First-principles data

Task: estimate the PBEsol result for the orthorhombic Cu5CoTi6 (0 1 0) surface [Cmm2] (19.4 Å film).
Answer: surface formation energy 1.88 J m⁻²

Task: estimate the vdW-DF3-opt1 result for the tetragonal TaYGe (1 0 0) surface [P4/nmm] (10.0 Å film) (remark: doubtful: it includes the strain energy of another functional's geometry).
Answer: surface formation energy 2.01 J m⁻²

Q: What does r2SCAN give for the L10 PtV (1 0 1) surface (6.6 Å film)?
A: The surface formation energy is 2.36 J m⁻².

Q: What does r2SCAN give for the monoclinic ordered In0.25Al0.75P0.5As0.5 (0 1 0) surface [Cm] (10.0 Å film)?
A: The surface formation energy is 0.85 J m⁻².

Q: What does LDA give for the (110) surface of MgScZnIn [F-43m] (21.6 Å film) (remark: doubtful: it includes the strain energy of another functional's geometry)?
A: The surface formation energy is 1.21 J m⁻².

Q: What does HSE06 give for the antifluorite Rb2O (1 1 0) surface [Fm-3m] (14.2 Å film)?
A: The surface formation energy is 0.26 J m⁻².

Task: estimate the r²SCAN+SOC result for the rhombohedral PtRh2Ir (11-20) surface [R-3m] (8.1 Å film) (remark: doubtful: it includes the strain energy of another functional's geometry).
Answer: surface formation energy 2.61 J m⁻²

Task: estimate the rigid-ion Morse (force field) result for the (100) surface of ZrSnO4 [I-4m2] (9.9 Å film).
Answer: surface formation energy 1.93 J m⁻²

Q: What does r²SCAN+D3(BJ)-ATM give for the orthorhombic LaAsS (0 1 0) surface [Pnma] (5.9 Å film)?
A: The surface formation energy is 1.46 J m⁻².

Q: What does SG4 give for the (001) surface of SrAg2AlSe4 [I222] (7.8 Å film) (remark: doubtful: it includes the strain energy of another functional's geometry)?
A: The surface formation energy is 0.36 J m⁻².

Task: estimate the HISS result for the tetragonal Ni2PdCo2 (1 1 0) surface [I4/mmm] (7.2 Å film) (remark: doubtful: it includes the strain energy of another functional's geometry).
Answer: surface formation energy 1.19 J m⁻²

Task: estimate the PBEsol result for the double perovskite NiMnSc2O6 (0 1 0) surface (8.0 Å film) (remark: not the ground state).
Answer: surface formation energy 1.59 J m⁻²

Task: estimate the PBEsol result for the (100) surface of Sr3As2 [Immm] (11.4 Å film).
Answer: surface formation energy 0.76 J m⁻²

Task: estimate the LDA result for the tetragonal AlGaSrSe4 (1 0 0) surface [P4/nbm] (15.3 Å film) (remark: doubtful: it includes the strain energy of another functional's geometry).
Answer: surface formation energy 0.35 J m⁻²

Task: estimate the SevenNet-l3i5 (machine-learned potential) result for the hexagonal ordered Zr0.5Ti0.5B2 (11-20) surface [P6/mmm] (6.2 Å film).
Answer: surface formation energy 2.74 J m⁻²

Q: What does r2SCAN give for the orthorhombic Ni5Ti (0 1 0) surface [Cmmm] (5.3 Å film)?
A: The surface formation energy is 2.35 J m⁻².